Task: estimate the DFT-PBEsol result for WSSe [P$\bar{6}$m2, #187] (P$\bar{6}$m2 site ordering, fraction of unlike pairs = 5%) (remark: doubtful: it includes the strain energy of another functional's geometry).
Answer: E$_{rel}$ (reference: P$\bar{6}$m2 ordering, 30% unlike pairs) -1.154 meV per atom

Task: estimate the r²SCAN+D3(BJ) result for TaPI [P3m1].
Answer: E$_{rel}$ (reference: P$\bar{6}$m2 ordering, 30% unlike pairs) -176.9 meV per atom

Task: estimate the PBE+D4 result for ordered GaTe$_{0.5}$Se$_{0.5}$ [P$\bar{6}$m2, #187] (P$\bar{6}$m2 site ordering, fraction of unlike pairs = 5%) (remark: doubtful: it includes the strain energy of another functional's geometry).
Answer: E$_{rel}$ (reference: P$\bar{6}$m2 ordering, 30% unlike pairs) -0.836 meV per atom

Q: What does DFT-PBEsol give for MoSSe [P$\bar{3}$m1, #164] (P$\bar{3}$m1 site ordering, fraction of unlike pairs = 10%) (remark: doubtful: it includes the strain energy of another functional's geometry)?
A: The E$_{rel}$ (reference: P$\bar{6}$m2 ordering, 30% unlike pairs) is -3.541 meV per atom.